First-principles data

TaMn6Pd (Amm2, No. 38) by r²SCAN → volume 14.8 Å³ per atom
ZnFeO2 (Fdd2, No. 43) by r²SCAN+U → maximum altermagnetic splitting ΔE_max 0.06 eV, average AM spin splitting 0.020 eV, energy of the lowest non-altermagnetic order relative to the lowest altermagnetic order 14.0 meV per magnetic atom
Th3SbAs3 (P4/nmm, No. 129) by HSE → calculated electronic band gap 0.00 eV
MoCrC (Pna21) by r²SCAN → maximum local magnetic moment 1.78 μB, saturation magnetisation μ_0M_s 0.00 T, modulus of the electron spin polarization P(E_F) 0.00 %, energy of the lowest non-ferromagnetic order relative to the ferromagnetic state -56 meV per magnetic atom
Zr5Al3C2 (I4/mmm, No. 139) by r²SCAN → calculated electronic band gap 0.00 eV
SrN2 (Pa-3, No. 205) by r²SCAN → density 3.73 g/cc, cohesion energy 4.29 eV per atom
MnPdPt (I4/mmm, No. 139) by r²SCAN → maximum local magnetic moment 4.18 μB, saturation magnetisation μ_0M_s 0.62 T, modulus of the electron spin polarization P(E_F) 15 %, energy of the lowest non-ferromagnetic order relative to the ferromagnetic state -122 meV per magnetic atom
Mn3AlAs3 (Cm) by r²SCAN → volume 21.6 Å³ per atom
Cu2MnSnO4 (P2/m, No. 10) by r²SCAN+U → volume 13.0 Å³ per atom
YSi2N3 (Cmcm, No. 63) by r²SCAN → ΔH_f -1.23 eV per atom
Mn3Pd (Immm, No. 71) by r²SCAN → density 7.65 g/cc, decomposition energy (negative if stable) 0 meV per atom, cohesion energy 3.72 eV per atom, DOS at the Fermi level 0.43 per eV per atom
Li6Tc3N6HF2(11-24) (P63/mcm, No. 193) by r²SCAN → surface energy per unit area 1.69 J m⁻²
YMnGa (P4/nmm) by r²SCAN → calculated electronic band gap 0.00 eV
MgAu (P42/mmc), (113) surface by r²SCAN → WF 4.08 eV
FeTiSnO6 (P-1) by r²SCAN+U+rVV10 → volume 11.6 Å³ per atom
MgBe2H6 (P21/c) by r²SCAN → weight fraction released as H2 in the first step 8.33 %